Calculated properties

adsorbed IrCl(CO)3 on IrAl(110) (mixed Al/Ir termination, H precoverage 7.8 nm⁻²), simulation cell of 1.02 nm² in the surface plane
functional: RPBE//rev-vdW-DF2
remark: the same calculation in rev-vdW-DF2 missed its lab check on clean surfaces; a bond is so stretched that an adsorbate may be little more than its pieces; an adsorbed state may be short-lived; it may split as it lands
change in adsorption energy from the clean surface (positive if weaker): -0.07 eV

Ni(CO)3 on Si-terminated NiSi2(111) with 15.6 Ni atoms per nm² preadsorbed, simulation cell of 1.15 nm² in the surface plane
functional: r2SCAN+rVV10//rev-vdW-DF2
remark: the same calculation in rev-vdW-DF2 missed its lab check on clean surfaces; it binds differently on the clean surface
change in adsorption energy from the clean surface (positive if weaker): -2.23 eV